Rb2YScSe4 in P2/m by r2SCAN+rVV10 => theoretical E_g 1.91 eV
Rh3SnTi2 in P-3m1, no. 164 by DFT (r2SCAN) => ω_p 2.36 eV, Fermi velocity v_F (rms) 2.19 ×10⁵ m/s, resistivity–mean free path product (ρλ) 20.8 ×10⁻¹⁶ Ω m², ħω_p,min 2.21 eV, largest principal plasma frequency 2.63 eV, resistivity × MFP along the best axis 16.3 ×10⁻¹⁶ Ω m²
L12 Rh3Ti by DFT (r2SCAN) => Ti 3d partial density of states at the Fermi level per eV per Ti atom 0.79, Rh 4d partial density of states at the Fermi level per eV per Rh atom 0.64
BiCl8TlZn2 in R-3, no. 148 by r2SCAN+rVV10 => number of electrons in occupied 6s states per Tl atom 2.0, normalized first moment of the occupied Tl 6s projected density of states about the VBM -3.02 eV, number of electrons in occupied 6p states per Tl atom 0.6, number of electrons in occupied 6s states per Bi atom 2.0, normalized first moment of the occupied Bi 6s projected density of states about the VBM -9.22 eV, number of electrons in occupied 6p states per Bi atom 1.8
C2LiN4Y in Pbcn, no. 60 by DFT (r2SCAN) => C11 218 GPa, C12 20.9 GPa, C13 21.8 GPa, C22 33.5 GPa, C23 19.8 GPa, C33 69.7 GPa
FeIr5Rh2 in I4/mmm, no. 139 by DFT (r2SCAN) => logarithmic volume derivative of the magnetic moment 0.83, bulk modulus 317 GPa
CsIn2ZrCl8 in P-1 by r2SCAN+rVV10 => formation energy per atom -1.79 eV/atom
F10Fr4Np in I4/m, no. 87 by r2SCAN shifted to the HSE06 gap => n(E ⊥ c) at 589 nm 1.50, refractive index at 589 nm for light polarized along c 1.37
Ta2V11 in R-3m, no. 166 by DFT (r2SCAN) => average Bader volume of Ta 17.5 Å³, average Bader volume of V 14.0 Å³
Cs2InCmI6 in Fm-3m, no. 225 by r2SCAN+rVV10 => total moment μ_tot 7 μB per formula unit, net magnetization 0.16 T
BaRhAl in Pnma by DFT (r2SCAN) => principal component of the electric field gradient at the aluminum site 2.97 ×10²¹ V/m², electric field gradient asymmetry η at the aluminum nucleus 0.02, absolute value of the nuclear quadrupole coupling constant of aluminum 10.5 MHz, highest zero-field quadrupole resonance frequency of the Al nuclei 3.16 MHz
Al11Ga3 in Immm, no. 71 by DFT (r2SCAN) => V/N 17.7 Å3/atom
C2H6KN4O4P in Fdd2, no. 43 by r2SCAN+rVV10 => m_e*[100] 5.9 mₑ, electron effective mass m_e* along the b direction 9.9 mₑ
FeMnSb in F-43m, no. 216 by DFT (r2SCAN) => D(E_F) with spin-orbit interaction 0.42 per eV per atom
Ba2Ga5Sn3 in C2/c, no. 15 by DFT (r2SCAN) => number of electrons in occupied 5p states per Ba atom 5.9, normalized first moment of the occupied Ba 5p projected density of states about E_F -14.31 eV, number of electrons in occupied 4s states per Ga atom 1.2, normalized first moment of the occupied Ga 4s projected density of states about E_F -6.35 eV, number of electrons in occupied 4p states per Ga atom 2.2, normalized first moment of the occupied Ga 4p projected density of states about E_F -3.50 eV
KBiPo2 in R-3m by r2SCAN+rVV10 shifted to the HSE06 gap => zero-frequency electronic refractive index 3.83, ε_∞ 14.7, n at 589 nm 4.71, double refraction at long wavelengths 0.667, double refraction for 589 nm light 0.322, absorption threshold for vertical transitions at α = 1 μm⁻¹ 1.05 eV
Au2La2Sn in Immm, no. 71 by DFT (r2SCAN) => number of electrons in occupied 5s states per Sn atom 1.5, normalized first moment of the occupied Sn 5s projected density of states about E_F -7.36 eV, number of electrons in occupied 5p states per Sn atom 3.0, normalized first moment of the occupied Sn 5p projected density of states about E_F -2.34 eV
Pa2S3 in Pnma, no. 62 by DFT (r2SCAN) => number of electrons in occupied 6d states per Pa atom 2.6, number of electrons in occupied 5f states per Pa atom 1.8, normalized first moment of the occupied Pa 5f projected density of states about E_F -1.30 eV, number of electrons in occupied 3p states per S atom 4.3, normalized first moment of the occupied S 3p projected density of states about E_F -4.67 eV
Ti2P in Pnma by DFT (r2SCAN) => CIELAB lightness 76, CIE a* 3, CIELAB b* 0.00, CIELAB chroma C* 3
Ge4IrLa2Ni in Amm2, no. 38 by DFT (r2SCAN) => number of electrons in occupied 5d states per La atom 2.2, normalized first moment of the occupied La 5d projected density of states about E_F -2.66 eV, number of electrons in occupied 4f states per La atom 0.2, normalized first moment of the occupied La 4f projected density of states about E_F -1.81 eV, number of electrons in occupied 3d states per Ni atom 8.8, normalized first moment of the occupied Ni 3d projected density of states about E_F -2.12 eV
AgAlSnTe4 in I-4, no. 82 by r2SCAN+rVV10 => incompressibility 30 GPa
IrTi2 in I4/mmm, no. 139 by DFT (r2SCAN) => DOS at E_F 0.38 per eV per atom
C6H4AgNO2 in P21/c by hybrid DFT (HSE06) => theoretical minimum direct energy gap 3.42 eV, theoretical fundamental gap including spin–orbit effects 3.38 eV
Ag3BaSr in Cmcm, no. 63 by DFT (r2SCAN) => incompressibility 33 GPa